Computed values

Crystal & Space group & System & Functional & Remark & Surface energy [J/m²] \\
\hline
Ta$_{2}$Co$_{3}$Si(10$\bar{1}$0) surface & #194 & 4.2 Å film & r2SCAN+rVV10 & doubtful: it includes the strain energy of another functional's geometry & 3.57 \\
Fe3Ni2 & Pmna & (100) surface, 8.0 Å film & BEEF-vdW & doubtful: it includes the strain energy of another functional's geometry & 2.13 \\